Calculated properties

Sn₂CuNi (space group Pmma, no. 51), neutral vacant copper site, calculated in a cell of 32 atoms by hybrid DFT (HSE06) => DOS within ~0.4 eV of EF 0.367 states/eV per atom
Ta₃ZrC₄ (space group I4/mmm, no. 139), neutral vacant carbon site (next to 5 Ta and 1 Zr), calculated in a cell of 40 atoms by WC => DOS within ~0.4 eV of EF 0.303 states/eV per atom